First-principles data

Formula	System	Functional	Remark	E_m(F_i) along [-101] [eV]	E_m(F_i) along [1-21] [eV]
migration of fluorine in the plane of the coincidence interface between Cu(111) and the N-terminated (111) face of TiN	matched at 4:3 surface cells, rotated by 30°, TiN strained by -2.4% and -2.4%	RPBE	the same calculation in r2SCAN missed its lab check; an idealized interface; some host atoms leave their sites in the lowest form	0.37	0.37